Computed values

At the r2SCAN level, Sr3Hg3Sn2 (space group Cmcm) shows a density of 7.57 g/cm³, an energy above competing phases of 27 meV/atom, a cohesive energy of 2.29 eV/atom and a states at Fermi level of 0.38 per eV per atom.

According to G0W0 with spin-orbit coupling, Zn$_{4}$TeSe$_{3}$ (space group R3m) has a calculated band gap of 1.5 eV.

At the r2SCAN level, Sm$_{3}$Cu$_{4}$Sn$_{4}$ (121) (space group Immm) shows a surface energy of 1.0 J/m2.

At the HSE06 with spin-orbit coupling level, BaGa$_{2}$I$_{6}$ (space group P4$_{2}$/m) shows a calculated band gap of 3.2 eV.

According to the study of a defect (r2SCAN, against HSE06's band edges), $\mathrm{O_{i}}$ in Be$_{2}$SnSiP$_{4}$ (space group I$\bar{4}$) has a defect's formation energy in mid-gap, under the growth that favours it of 2.88 eV and an interstitial's formation energy in mid-gap, from its element of -2.09 eV.

At the PBEsol level, B2 NiAl shows a net magnetic moment of 0.0 μB/atom.

According to r2SCAN, the (110) surface of Y3Ni6Al2 (space group Im-3m) has an adsorption energy of whole H2 in r2SCAN of -0.15 eV.

According to PBEsol, InGe6Te8 (space group R-3) (compare: mixture) has a volume in PBEsol of 28.68 Å³ per atom and a formation energy in PBEsol of -0.029 eV per atom.

At the r2SCAN level, AgMg$_{3}$O$_{4}$ (space group Pm$\bar{3}$m) shows a formation energy of -2.2 eV/atom.

At the PBEsol level, the (100) surface of Hf4ZrN5 (space group I4/m) shows a work function of 2.5 eV.

According to r2SCAN, Zr5AuSb3 (space group P63/mcm) (no spin) has a formation energy of -0.8 eV/atom.

At the r2SCAN+rVV10 level, NaSH (space group P2$_{1}$/m) shows a net magnetic moment of 0.0 μB/atom.

At the HSE06 level, NaCaYF6 (space group P3) shows a calculated least direct gap of 9.97 eV.

According to HSE06, KCu$_{3}$Se$_{2}$ (space group C2/m) has a calculated least direct gap of 1.07 eV and a calculated band gap with spin-orbit coupling of 1.02 eV.

At the r2SCAN, harmonic level, Y$_{3}$GaN$_{2}$ (space group P6$_{3}$/mmc) shows a lowest optical phonon at Γ (negative if imaginary) by r2SCAN of 48 cm⁻¹, a highest phonon at Γ without the LO shift by r2SCAN of 488 cm⁻¹, a lowest phonon among the waves that double the cell (negative if imaginary) by r2SCAN of -60 cm⁻¹, a most imaginary phonon (negative, or 0 if there is none) by r2SCAN of -60 cm⁻¹ and a top of the phonon spectrum by r2SCAN of 493 cm⁻¹.

According to the study of a defect (r2SCAN+rVV10, against HSE06's band edges), $\mathrm{F_{i}}$ in MgHgZn$_{2}$Se$_{4}$ (space group I$\bar{4}$2m) has a defect's formation energy in mid-gap, under the growth that favours it of 1.78 eV and an interstitial's formation energy in mid-gap, from its element of -2.59 eV.